## gas-phase ion-pair formation e⁻ + Zn(CH2SiMe3)Cl → Zn(CH2SiMe3)⁺ + Cl⁻ + e⁻
r2SCAN-D4//ωB97X-D3(BJ) results
remark: not checked against measurements
thermochemical threshold energy at 0 K: 8.03 eV

## the gas-phase ion-pair formation e⁻ + Ni(PMe3) → Ni⁻ + PMe3⁺ + e⁻
CCSD(T)//ωB97X-D3(BJ) results
remark: not checked against measurements; some of this molecule's thresholds have a large triples correction; a ground state's spin is unsure
thermochemical threshold energy at 0 K: 8.45 eV

## gas-phase ion-pair formation e⁻ + SbCl2(NHMe) → SbCl2⁻ + NHMe⁺ (rearranged) + e⁻
CCSD(T)//ωB97X-D3(BJ) results
remark: not checked against measurements; a ground state's spin is unsure
thermochemical threshold energy at 0 K: 6.76 eV

## gas-phase dissociative electron attachment e⁻ + AlMe(dmae) → AlMe + dmae⁻, dmae: 2-dimethylaminoethoxo
ωB97M-V//ωB97X-D3(BJ) results
remark: not checked against measurements
thermochemical threshold energy at 0 K: 2.14 eV

## reaction TiFCl3(g) + e⁻ → TiCl3(g) + F⁻(g)
B2GP-PLYP-D3(BJ)//ωB97X-D3(BJ) results
remark: not checked against measurements
thermochemical threshold energy at 0 K: 2.19 eV

## gas-phase dissociative electron attachment e⁻ + CHF=CH → CHF + CH⁻, parent molecule: 2-fluorovinyl radical
PBE0-D3(BJ)//ωB97X-D3(BJ) results
remark: not checked against measurements
thermochemical threshold energy at 0 K: 5.38 eV

## the gas-phase dissociative electron attachment e⁻ + IrHF3 → IrF3 + H⁻
CCSD(T)//ωB97X-D3(BJ) results
remark: not checked against measurements
thermochemical threshold energy at 0 K: 1.77 eV

## the gas-phase dissociative electron attachment e⁻ + SiF3(OSiH3) → SiF3⁻ + SiH3O
ωB97M-V//ωB97X-D3(BJ) results
remark: not checked against measurements
thermochemical threshold energy at 0 K: 3.64 eV

## gas-phase dissociative ionization e⁻ + MoCp2(OH) → MoCp2⁺ + OH + 2 e⁻
B2GP-PLYP-D3(BJ)//ωB97X-D3(BJ) results
remark: not checked against measurements
thermochemical threshold energy at 0 K: 9.13 eV

## ionizing collision of an electron with a free HfCl2Br2 molecule producing HfClBr2 + Cl⁺ + 2e
CCSD(T)//ωB97X-D3(BJ) results
remark: not checked against measurements
thermochemical threshold energy at 0 K: 18.09 eV

## the gas-phase dissociative electron attachment e⁻ + RhH(chd) → Rh(chd) + H⁻, chd: 1,3-cyclohexadiene
PBE0-D3(BJ)//ωB97X-D3(BJ) results
remark: not checked against measurements
thermochemical threshold energy at 0 K: 2.32 eV

## IrH⁻ + PF3 channel of dissociative attachment to IrH(PF3) in the gas phase
r2SCAN-D4//ωB97X-D3(BJ) results
remark: not checked against measurements; includes a large, rough spin-orbit shift
thermochemical threshold energy at 0 K: 1.21 eV